Calculated properties

[spin-polarised G₀W₀@HSE06 (with r²SCAN+U's spin-orbit coupling added)] cobalt blue (CoAl2O4): energy separation between spin-up and spin-down conduction band minima from one-shot GW on HSE06 with spin-orbit interaction = 0.00 eV, G0W0(HSE06) quasiparticle gap including SOC = 6.13 eV, onset of unoccupied d states measured from E_C (G0W0+SOC, HSE06 starting point) = 0.51 eV
[spin-polarised G₀W₀@HSE06 (with PBEsol+U's spin-orbit coupling added)] rhombohedral ScTiO3 (space group R-3, rhombohedral): energy separation between spin-up and spin-down conduction band minima from one-shot GW on HSE06 with spin-orbit interaction = 0.00 eV, G0W0(HSE06) quasiparticle gap including SOC = 2.77 eV, onset of unoccupied d states measured from E_C (G0W0+SOC, HSE06 starting point) = 0.00 eV
[spin-polarised G₀W₀@HSE06 (with r²SCAN+U's spin-orbit coupling added)] orthorhombic InVO3 (space group Pnma, orthorhombic): energy separation between spin-up and spin-down conduction band minima from one-shot GW on HSE06 with spin-orbit interaction = 0.00 eV, G0W0(HSE06) quasiparticle gap including SOC = 2.21 eV, onset of unoccupied d states measured from E_C (G0W0+SOC, HSE06 starting point) = 1.05 eV
[spin-polarised G₀W₀@HSE06 (with r²SCAN+U's spin-orbit coupling added)] cryolite-type Na3CuF6: energy separation between spin-up and spin-down conduction band minima from one-shot GW on HSE06 with spin-orbit interaction = 3.59 eV, G0W0(HSE06) quasiparticle gap including SOC = 6.29 eV, onset of unoccupied d states measured from E_C (G0W0+SOC, HSE06 starting point) = 0.00 eV
[spin-polarised G₀W₀@HSE06 (with r²SCAN+U's spin-orbit coupling added)] monoclinic SrMnF5 (space group C2/c, monoclinic): energy separation between spin-up and spin-down conduction band minima from one-shot GW on HSE06 with spin-orbit interaction = 0.00 eV, G0W0(HSE06) quasiparticle gap including SOC = 6.57 eV, onset of unoccupied d states measured from E_C (G0W0+SOC, HSE06 starting point) = 0.00 eV
[spin-polarised G₀W₀@HSE06 (with r²SCAN+U's spin-orbit coupling added)] ZrVO4 (space group P2/c): energy separation between spin-up and spin-down conduction band minima from one-shot GW on HSE06 with spin-orbit interaction = 0.00 eV, G0W0(HSE06) quasiparticle gap including SOC = 2.97 eV, onset of unoccupied d states measured from E_C (G0W0+SOC, HSE06 starting point) = 0.00 eV
[spin-polarised G₀W₀@HSE06 (with r²SCAN+U's spin-orbit coupling added)] ZnCrF5 (space group C2/c): energy separation between spin-up and spin-down conduction band minima from one-shot GW on HSE06 with spin-orbit interaction = 1.15 eV, G0W0(HSE06) quasiparticle gap including SOC = 7.13 eV, onset of unoccupied d states measured from E_C (G0W0+SOC, HSE06 starting point) = 0.00 eV
[spin-polarised G₀W₀@HSE06 (with r²SCAN+U's spin-orbit coupling added)] monoclinic iron(II) titanate (space group Cc, monoclinic): energy separation between spin-up and spin-down conduction band minima from one-shot GW on HSE06 with spin-orbit interaction = 0.00 eV, G0W0(HSE06) quasiparticle gap including SOC = 1.99 eV, onset of unoccupied d states measured from E_C (G0W0+SOC, HSE06 starting point) = 0.00 eV
[spin-polarised G₀W₀@HSE06 (with r²SCAN+U's spin-orbit coupling added)] Ba2MnB6O12 (space group R-3): energy separation between spin-up and spin-down conduction band minima from one-shot GW on HSE06 with spin-orbit interaction = 0.06 eV, G0W0(HSE06) quasiparticle gap including SOC = 6.75 eV, onset of unoccupied d states measured from E_C (G0W0+SOC, HSE06 starting point) = 1.65 eV
[spin-polarised G₀W₀@HSE06 (with PBEsol+U's spin-orbit coupling added)] monoclinic Mn5O8 (space group C2/m, monoclinic): energy separation between spin-up and spin-down conduction band minima from one-shot GW on HSE06 with spin-orbit interaction = 0.00 eV, G0W0(HSE06) quasiparticle gap including SOC = 2.83 eV, onset of unoccupied d states measured from E_C (G0W0+SOC, HSE06 starting point) = 0.00 eV
[spin-polarised G₀W₀@HSE06 (with PBEsol+U's spin-orbit coupling added)] Ti2VO4 (space group Fdd2): energy separation between spin-up and spin-down conduction band minima from one-shot GW on HSE06 with spin-orbit interaction = 0.55 eV, G0W0(HSE06) quasiparticle gap including SOC = 1.44 eV, onset of unoccupied d states measured from E_C (G0W0+SOC, HSE06 starting point) = 0.00 eV
[spin-polarised G₀W₀@HSE06 (with PBEsol+U's spin-orbit coupling added)] rhombohedral V3MoO6 (space group R3, rhombohedral): energy separation between spin-up and spin-down conduction band minima from one-shot GW on HSE06 with spin-orbit interaction = 0.00 eV, G0W0(HSE06) quasiparticle gap including SOC = 2.04 eV, onset of unoccupied d states measured from E_C (G0W0+SOC, HSE06 starting point) = 0.00 eV
[spin-polarised G₀W₀@HSE06 (with r²SCAN+U's spin-orbit coupling added)] orthorhombic FeAlCrO4 (space group Imma, orthorhombic): energy separation between spin-up and spin-down conduction band minima from one-shot GW on HSE06 with spin-orbit interaction = 0.25 eV, G0W0(HSE06) quasiparticle gap including SOC = 3.63 eV, onset of unoccupied d states measured from E_C (G0W0+SOC, HSE06 starting point) = 0.00 eV
[spin-polarised G₀W₀@HSE06 (with PBEsol+U's spin-orbit coupling added)] 4H-BaMnO3 (space group P63/mmc): energy separation between spin-up and spin-down conduction band minima from one-shot GW on HSE06 with spin-orbit interaction = 0.00 eV, G0W0(HSE06) quasiparticle gap including SOC = 3.94 eV, onset of unoccupied d states measured from E_C (G0W0+SOC, HSE06 starting point) = 0.00 eV
[spin-polarised G₀W₀@HSE06 (with PBEsol+U's spin-orbit coupling added)] cubic CaMo2O4 (space group Fd-3m, cubic): energy separation between spin-up and spin-down conduction band minima from one-shot GW on HSE06 with spin-orbit interaction = 0.00 eV, G0W0(HSE06) quasiparticle gap including SOC = 3.39 eV, onset of unoccupied d states measured from E_C (G0W0+SOC, HSE06 starting point) = 0.19 eV
[spin-polarised G₀W₀@HSE06 (with PBEsol+U's spin-orbit coupling added)] cubic TiV2O4 (space group Fd-3m, cubic): energy separation between spin-up and spin-down conduction band minima from one-shot GW on HSE06 with spin-orbit interaction = 0.00 eV, G0W0(HSE06) quasiparticle gap including SOC = 2.12 eV, onset of unoccupied d states measured from E_C (G0W0+SOC, HSE06 starting point) = 0.00 eV